Simulation summary

r2SCAN+rVV10 predicts that P63/mmc Hf(0001) on Pna21 CdP2(100) has a shortest distance across of 2.50 Å and an interface dipole of 0.754 eV. r2SCAN+rVV10 gives Ti(101̄1) grown on La₂SiO₅(010), coincidence cell 2 a shortest distance across of 1.96 Å and an interface dipole of 2.10 eV. r2SCAN+rVV10 gives I41/amd YSi2(101) on P-1 HfZrO4(110) [baddeleyite (110)] a shortest distance across of 2.17 Å and an interface dipole of 0.101 eV. r2SCAN+rVV10 gives MoSi₂(001) grown on PrScO₃(001) a shortest distance across of 1.70 Å and an interface dipole of 2.22 eV. r2SCAN+rVV10 gives Ni₃Si(100) grown on MgO(100), coincidence cell 2 a shortest distance across of 2.22 Å and an interface dipole of 2.34 eV. r2SCAN+rVV10 predicts that TiN(100) grown on SrCuAs(101̄0) has a shortest distance across of 1.92 Å and an interface dipole of -0.622 eV. r2SCAN+rVV10 predicts that Ba₃SnO(111) grown on hexagonal BN(0001) has a shortest distance across of 1.50 Å and an interface dipole of -0.817 eV. r2SCAN+rVV10 predicts that NaAlF₄(010) grown on cubic C(110) has a shortest distance across of 2.82 Å.